First-principles data

EAM (force field) gives Au2Ag3 (#71) (remark: without LO-TO splitting) a top optical phonon of 158 cm⁻¹.
SG4 gives a neutral Al monovacancy (VAl) (next to 4 Ag and 8 Al) in TiAgAl2 (#99) (32 atoms/cell) a density of states within about 0.4 eV of the Fermi level of 0.568 states/eV per atom.
PET-MAD-S 1.6 (machine-learned potential) predicts that a neutral Ti monovacancy (VTi) in TiNb2 (#139) (27-site supercell, μ_Nb at the Nb-rich limit) has a defect formation energy of 2.44 eV.
HSE06+SOC gives Al replacing Mg (AlMg) (site 1 of 3) in CaMg5As4 (#164) (on 1 of 35 sublattice sites) a calculated widest gap near the Fermi level of 0.457 eV, a calculated gap between filled and empty levels of 0.414 eV, a net spin moment of the cell of 0.999 μB, a largest spin moment on one atom of 0.220 μB and a largest orbital moment on one atom, in size of 0.000 μB.
MS-B86bl gives Re substituting for In in delafossite AgInO2 (R-3m) (1 in 7) (remark: doubtful: it includes the strain energy of another functional's geometry) a substitution energy of 2.37 eV.
r²SCAN+rVV10 gives a neutral Se vacancy (site 1 of 4) in Sb6S2Se4Te3 (P1) (30-atom cell) a calculated widest gap near the Fermi level of 0.517 eV and a calculated gap between filled and empty levels of 0.517 eV.
HISS predicts that the (010) surface of Al5P4As (Cm) (7.8 Å film) has a calculated smallest direct gap of 2.560 eV.
HSE gives a (11-20) slab of Mg7Pd2Ag (#156) (9.2 Å thick film) (remark: doubtful) a density of states within about 0.2 eV of the Fermi level of 0.334 states/eV per atom.
HSE predicts that a neutral Li interstitial defect (Li_i) in CsRbHgF6 (#156) (27 atoms per supercell, pure elements as reference) (remark: doubtful: it includes the strain energy of another functional's geometry) has a defect formation energy of -5.68 eV.
mBEEF predicts that Cd replacing Al (CdAl) in Fr2AlSb2 (#15) (on 1 of 6 sublattice sites) (remark: doubtful: the average over energy may be far from the value at the Fermi level itself, and can even change the other way) has a density of states within about 0.4 eV of the Fermi level of 0.828 states/eV per atom.
HSEsol gives a freestanding sheet of HfSSe (#11) (2-layer slab) a calculated band gap of 1.37 eV.
HSE12s gives a (110) slab of WFe5Al4 (#123) (8.1 Å thick film) a net moment of 1.31 μB per atom.